Pt$_{3}$AuO$_{6}$ (space group Cmmm), Mössbauer hyperfine parameters of 197Au
functional: DFT-r2SCAN
quadrupole splitting (Au): 2.38 mm/s
field gradient Vzz (Au): 19.5 ×10²¹ V/m²
field gradient's asymmetry (Au): 0.98

Sc$_{2}$IrAl$_{3}$ (space group R$\bar{3}$m), Mössbauer hyperfine parameters of 193Ir
functional: DFT-r2SCAN
quadrupole splitting (Ir): 0.80 mm/s
field gradient Vzz (Ir): 5.16 ×10²¹ V/m²
field gradient's asymmetry (Ir): 0.00

NiAu$_{6}$Zn$_{12}$ (space group R$\bar{3}$m), Mössbauer hyperfine parameters of 197Au
functional: DFT-r2SCAN
quadrupole splitting (Au): -2.08 mm/s
field gradient Vzz (Au): -17.8 ×10²¹ V/m²
field gradient's asymmetry (Au): 0.80

Sr$_{3}$Ir$_{2}$C (space group C2/c), Mössbauer hyperfine parameters of 193Ir
functional: DFT-r2SCAN
quadrupole splitting (Ir): -6.09 mm/s
field gradient Vzz (Ir): -38.7 ×10²¹ V/m²
field gradient's asymmetry (Ir): 0.36

BaLaAuO3 (space group Cmcm), 197Au Mössbauer spectrum
functional: DFT-r2SCAN
quadrupole splitting (Au): -5.89 mm/s
field gradient Vzz (Au): -55.3 ×10²¹ V/m²
field gradient's asymmetry (Au): 0.14

La$_{2}$IrAgZn$_{4}$ (space group Amm2), Mössbauer hyperfine parameters of 193Ir
functional: DFT-r2SCAN
quadrupole splitting (Ir): 5.97 mm/s
field gradient Vzz (Ir): 38.4 ×10²¹ V/m²
field gradient's asymmetry (Ir): 0.22

Cu2AuZn (space group Pmm2), 197Au Mössbauer spectrum
functional: DFT-r2SCAN
quadrupole splitting (Au): 1.29 mm/s
field gradient Vzz (Au): 11.6 ×10²¹ V/m²
field gradient's asymmetry (Au): 0.51

Ba2IrAuN (space group P4/mmm), 197Au Mössbauer spectrum
functional: r²SCAN+rVV10
quadrupole splitting (Au): -0.44 mm/s
field gradient Vzz (Au): -4.11 ×10²¹ V/m²
field gradient's asymmetry (Au): 0.00

GeIrSe (space group P2$_{1}$/c), Mössbauer hyperfine parameters of 193Ir
functional: DFT-r2SCAN
quadrupole splitting (Ir): 2.29 mm/s
field gradient Vzz (Ir): 14.7 ×10²¹ V/m²
field gradient's asymmetry (Ir): 0.24

Ba4Au (space group Cm), 197Au Mössbauer spectrum
functional: DFT-r2SCAN
quadrupole splitting (Au): -1.13 mm/s
field gradient Vzz (Au): -10.4 ×10²¹ V/m²
field gradient's asymmetry (Au): 0.37

SmAuBi$_{2}$ (space group P4/nmm), Mössbauer hyperfine parameters of 197Au
functional: r²SCAN+rVV10
quadrupole splitting (Au): -0.38 mm/s
field gradient Vzz (Au): -3.59 ×10²¹ V/m²
field gradient's asymmetry (Au): 0.00

Sc$_{2}$AuGa (space group P4/mmm), Mössbauer hyperfine parameters of 197Au
functional: DFT-r2SCAN
quadrupole splitting (Au): 0.18 mm/s
field gradient Vzz (Au): 1.66 ×10²¹ V/m²
field gradient's asymmetry (Au): 0.00

W$_{3}$Ni$_{2}$Ir$_{2}$ (space group Cmmm), Mössbauer hyperfine parameters of 193Ir
functional: DFT-r2SCAN
quadrupole splitting (Ir): -0.64 mm/s
field gradient Vzz (Ir): -3.64 ×10²¹ V/m²
field gradient's asymmetry (Ir): 0.96

YCu3Au2 (space group P6/mmm), 197Au Mössbauer spectrum
functional: DFT-r2SCAN
quadrupole splitting (Au): -1.50 mm/s
field gradient Vzz (Au): -14.2 ×10²¹ V/m²
field gradient's asymmetry (Au): 0.00

C16H20AuN4NaO4S6 (space group #2), 197Au nuclear gamma resonance (NGR) spectrum
functional: r²SCAN+rVV10
quadrupole splitting (Au): 2.11 mm/s
field gradient Vzz (Au): 18.5 ×10²¹ V/m²
field gradient's asymmetry (Au): 0.68

Y$_{2}$CuAu (space group Amm2), Mössbauer hyperfine parameters of 197Au
functional: DFT-r2SCAN
quadrupole splitting (Au): 2.68 mm/s
field gradient Vzz (Au): 23.3 ×10²¹ V/m²
field gradient's asymmetry (Au): 0.74

Sc$_{2}$PtAuGa$_{4}$ (space group Amm2), Mössbauer hyperfine parameters of 197Au
functional: DFT-r2SCAN
quadrupole splitting (Au): 1.27 mm/s
field gradient Vzz (Au): 11.7 ×10²¹ V/m²
field gradient's asymmetry (Au): 0.37

La8PdAu2 (space group C2/m), 197Au Mössbauer spectrum
functional: DFT-r2SCAN
quadrupole splitting (Au): 2.46 mm/s
field gradient Vzz (Au): 22.6 ×10²¹ V/m²
field gradient's asymmetry (Au): 0.39

Cu$_{2}$Au$_{2}$Sn (space group P4/mbm), Mössbauer hyperfine parameters of 197Au
functional: DFT-r2SCAN
quadrupole splitting (Au): 1.31 mm/s
field gradient Vzz (Au): 12.2 ×10²¹ V/m²
field gradient's asymmetry (Au): 0.27

Ba$_{3}$Au$_{2}$P$_{4}$ (space group C2/m), Mössbauer hyperfine parameters of 197Au
functional: r²SCAN+rVV10
quadrupole splitting (Au): 4.16 mm/s
field gradient Vzz (Au): 39.1 ×10²¹ V/m²
field gradient's asymmetry (Au): 0.15

CaIrIn$_{3}$Ga (space group Pmma), Mössbauer hyperfine parameters of 193Ir
functional: DFT-r2SCAN
quadrupole splitting (Ir): -0.45 mm/s
field gradient Vzz (Ir): -2.69 ×10²¹ V/m²
field gradient's asymmetry (Ir): 0.69

IrZn$_{15}$ (space group P$\bar{6}$m2), Mössbauer hyperfine parameters of 193Ir
functional: DFT-r2SCAN
quadrupole splitting (Ir): -0.42 mm/s
field gradient Vzz (Ir): -2.74 ×10²¹ V/m²
field gradient's asymmetry (Ir): 0.00

AuZrF$_{6}$ (space group P$\bar{1}$), Mössbauer hyperfine parameters of 197Au
functional: r²SCAN+rVV10
quadrupole splitting (Au): -2.78 mm/s
field gradient Vzz (Au): -26.2 ×10²¹ V/m²
field gradient's asymmetry (Au): 0.07

La4AuTe3 (space group Cmmm, orthorhombic), Au-197 Moessbauer spectrometry
functional: r²SCAN+rVV10
quadrupole splitting (Au): -2.69 mm/s
field gradient Vzz (Au): -22.6 ×10²¹ V/m²
field gradient's asymmetry (Au): 0.88